Calculations on GaAlAs2 (P3m1, #156) (+3.6% uniaxial strain along [0001]) with DFT (PBEsol) yield a calculated Eg^dir of 0.543 eV.
Calculations on BeSnS2 (P3m1, #156) with DFT (PBEsol) yield a calculated Eg^dir of 0.667 eV.